Fe1 Nb1 Ni2 (space group I4/mmm) was studied in r2SCAN, where its mean Bader charge on niobium atoms equals 1.11 e, its mean Bader charge on iron atoms equals -0.01 e and its mean Bader charge on nickel atoms equals -0.55 e.
B1 S4 Sb1 Sn1 (space group P2$_1$) was studied in r²SCAN+rVV10, where its Pugh's ratio B/G equals 1.65, its longitudinal wave speed c$_L$ equals 3.14 km/s, its speed of sound (transverse waves) equals 1.82 km/s, its average sound velocity equals 2.01 km/s, its Debye temp. equals 210 K and its minimum lattice thermal conductivity equals 0.46 W m⁻¹ K⁻¹.
Within r2SCAN, In3 Ru1 Sc4 (space group P4/mmm) is found to have a Fermi-level DOS projected onto Sc 3d orbitals (per eV per Sc atom) of 0.50, a Fermi-level DOS projected onto Ru 4d orbitals (per eV per Ru atom) of 0.30, a Fermi-level DOS projected onto In 5s orbitals (per eV per In atom) of 0.024 and a Fermi-level DOS projected onto In 5p orbitals (per eV per In atom) of 0.23.
Sr3Cu2Ga4 (space group C2/m) was studied in r2SCAN, where its volume scaling exponent of the magnetic moment equals -3.28 and its bulk modulus B equals 43.5 GPa.
Cd2 O1 S1 (space group Cmc2$_1$) was studied in r2SCAN, where its ∂E$_g$/∂p equals 29.3 meV/GPa, its theoretical ∂E$_g$/∂(ln V) equals -2.28 eV, its theoretical change in the smallest direct energy gap per unit volumetric strain equals -3.16 eV and its bulk modulus B equals 77.8 GPa.
Within r2SCAN, Zn3Ta14S24 (space group P1) is found to have a Zn 3d PDOS per atom integrated over occupied states of 10, a mean energy of the filled zinc 3d states measured from the Fermi level of -8.73 eV, a Ta 5d PDOS per atom integrated over occupied states of 4.0, a mean energy of the filled tantalum 5d states measured from the Fermi level of -3.80 eV, a S 3p PDOS per atom integrated over occupied states of 4.5 and a mean energy of the filled sulfur 3p states measured from the Fermi level of -4.91 eV.
Within r²SCAN+rVV10, K1 Te6 Tl3 U2 (space group C2/m) is found to have a m$_e$*[010] of 3.1 m_e and an electron effective mass m$_e$* at 2° from a of 5.0 m_e.
Within r2SCAN, B2 Ga1 Hf2 Ru5 (space group P4/mbm) is found to have a λ at the reflectance dip of 660 nm and a reflectivity at the bottom of the spectral dip of 43 %.